1. gaseous W(CO)5(OH2), name: aquapentacarbonyltungsten: PBE0-D3(BJ)//ωB97X-D3(BJ) (remark: not checked against measurements) vertical ionization energy 7.83 eV, adiabatic ionization energy 7.62 eV, vertical electron affinity 1.11 eV, adiabatic electron affinity (the anion is in loosely held pieces) 1.65 eV, anion vertical detachment energy (the anion is in loosely held pieces) 2.77 eV
2. gaseous Ta(NtBu)(NEtMe)3, name: (tert-butylimido)tris(ethylmethylamido)tantalum (TBTEMT): B2GP-PLYP-D3(BJ)//ωB97X-D3(BJ) (remark: not checked against measurements) vertical ionization energy 7.35 eV, adiabatic ionization energy 6.88 eV
3. gaseous Sn(NH2), name: amidotin: PBE0-D3(BJ)//ωB97X-D3(BJ) (remark: not checked against measurements) vertical ionization energy 6.66 eV, adiabatic ionization energy 6.63 eV, vertical electron affinity 0.44 eV, adiabatic electron affinity 0.62 eV, anion vertical detachment energy 0.81 eV
4. gaseous InF2(NH2), name: amidodifluoroindium: r2SCAN-D4//ωB97X-D3(BJ) (remark: not checked against measurements) vertical ionization energy 10.49 eV, adiabatic ionization energy 9.61 eV, vertical electron affinity 0.73 eV, adiabatic electron affinity 1.75 eV, anion vertical detachment energy 2.87 eV
5. gaseous WF5(NH2), name: amidopentafluorotungsten: ωB97M-V//ωB97X-D3(BJ) (remark: not checked against measurements) vertical ionization energy 11.57 eV, adiabatic ionization energy 10.28 eV, vertical electron affinity 2.28 eV, adiabatic electron affinity 2.77 eV, anion vertical detachment energy 3.32 eV
6. gaseous TiH3Cl, name: chlorotrihydridotitanium: CCSD(T)//ωB97X-D3(BJ) (remark: not checked against measurements) vertical ionization energy 11.38 eV, adiabatic ionization energy (the cation is rearranged) 7.87 eV, vertical electron affinity 1.54 eV, adiabatic electron affinity 1.94 eV, anion vertical detachment energy 2.21 eV
7. gaseous RhClBr, name: bromochlororhodium: r2SCAN-D4//ωB97X-D3(BJ) (remark: not checked against measurements) vertical ionization energy 9.42 eV, vertical electron affinity 3.15 eV, adiabatic electron affinity 3.23 eV, anion vertical detachment energy 3.32 eV
8. gaseous GaMe(AsH3), name: (arsine)(methyl)gallium: PBE0-D3(BJ)//ωB97X-D3(BJ) (remark: not checked against measurements) vertical ionization energy 7.33 eV, adiabatic ionization energy 6.90 eV
9. gaseous SiMe3(OMe), name: methoxytrimethylsilane: CCSD(T)//ωB97X-D3(BJ) (remark: not checked against measurements) vertical ionization energy 10.02 eV, adiabatic ionization energy 9.30 eV
10. gaseous ZrMe(OMe), name: methoxo(methyl)zirconium: ωB97M-V//ωB97X-D3(BJ) (remark: not checked against measurements; a ground state's spin is unsure) vertical ionization energy 6.14 eV, adiabatic ionization energy 5.83 eV, vertical electron affinity 0.58 eV, adiabatic electron affinity 0.69 eV
11. gaseous Ga(SH)3, name: tris(sulfanyl)gallium: PBE0-D3(BJ)//ωB97X-D3(BJ) (remark: not checked against measurements) vertical ionization energy 9.55 eV, adiabatic ionization energy 9.24 eV, adiabatic electron affinity 1.07 eV, anion vertical detachment energy 2.16 eV
12. gaseous GeHCl2, name: dichlorogermyl radical: CCSD(T)//ωB97X-D3(BJ) (remark: not checked against measurements) vertical ionization energy 9.24 eV, adiabatic ionization energy 8.15 eV, vertical electron affinity 2.20 eV, adiabatic electron affinity 3.03 eV, anion vertical detachment energy 3.69 eV
13. gaseous GaMe3(PH3), name: trimethyl(phosphine)gallium: r2SCAN-D4//ωB97X-D3(BJ) (remark: not checked against measurements) vertical ionization energy 8.60 eV, adiabatic ionization energy 7.73 eV
14. gaseous GeFI, name: fluoroiodogermylene: r2SCAN-D4//ωB97X-D3(BJ) (remark: this method's mean absolute error is over its lab check's limit) vertical ionization energy 9.67 eV
15. gaseous N2F4, name: tetrafluorohydrazine: ωB97M-V//ωB97X-D3(BJ) vertical ionization energy 12.71 eV, adiabatic ionization energy 11.36 eV
16. gaseous OsOCl2, name: dichlorooxoosmium: B2GP-PLYP-D3(BJ)//ωB97X-D3(BJ) (remark: not checked against measurements) vertical ionization energy 9.19 eV, adiabatic ionization energy 9.10 eV, vertical electron affinity 1.90 eV, adiabatic electron affinity 2.26 eV, anion vertical detachment energy 2.46 eV
17. gaseous SbCl2Br, name: bromodichloroantimony: ωB97M-V//ωB97X-D3(BJ) (remark: not checked against measurements) vertical ionization energy 10.35 eV, adiabatic ionization energy 10.08 eV, vertical electron affinity 0.53 eV, adiabatic electron affinity 1.95 eV, anion vertical detachment energy 3.76 eV
18. gaseous Mo(cod)(CO)2, name: dicarbonyl(1,5-cyclooctadiene)molybdenum: r2SCAN-D4//ωB97X-D3(BJ) (remark: not checked against measurements) vertical ionization energy 6.59 eV, adiabatic ionization energy 6.43 eV, vertical electron affinity 0.92 eV, adiabatic electron affinity 1.20 eV, anion vertical detachment energy 1.47 eV
19. gaseous BrNO, name: nitrosyl bromide: PBE0-D3(BJ)//ωB97X-D3(BJ) (remark: not checked against measurements) vertical ionization energy 10.56 eV, adiabatic ionization energy 10.03 eV, vertical electron affinity 1.50 eV, adiabatic electron affinity (the anion is in loosely held pieces) 2.25 eV
20. gaseous Sn(tBu), name: (tert-butyl)tin: PBE0-D3(BJ)//ωB97X-D3(BJ) (remark: not checked against measurements) vertical ionization energy 6.58 eV, adiabatic ionization energy 6.48 eV, vertical electron affinity 0.99 eV, adiabatic electron affinity 1.11 eV, anion vertical detachment energy 1.12 eV
21. gaseous SbFBr2, name: dibromofluoroantimony: PBE0-D3(BJ)//ωB97X-D3(BJ) (remark: not checked against measurements) vertical ionization energy 10.23 eV, adiabatic ionization energy 9.97 eV, vertical electron affinity 0.59 eV, adiabatic electron affinity 1.91 eV, anion vertical detachment energy 3.52 eV
22. gaseous Ru(PF3)4, name: tetrakis(trifluorophosphine)ruthenium: B2GP-PLYP-D3(BJ)//ωB97X-D3(BJ) (remark: not checked against measurements) vertical ionization energy 8.83 eV, adiabatic ionization energy 7.82 eV, vertical electron affinity 1.99 eV, adiabatic electron affinity 3.00 eV, anion vertical detachment energy 4.12 eV
23. gaseous SiBr2, name: dibromosilylene: r2SCAN-D4//ωB97X-D3(BJ) (remark: this method's mean absolute error is over its lab check's limit) vertical ionization energy 9.40 eV
24. gaseous InMe(dmae), name: (2-dimethylaminoethoxo)(methyl)indium: B2GP-PLYP-D3(BJ)//ωB97X-D3(BJ) (remark: not checked against measurements) vertical ionization energy 6.47 eV, adiabatic ionization energy 5.41 eV, vertical electron affinity 0.72 eV, adiabatic electron affinity 1.29 eV, anion vertical detachment energy 1.73 eV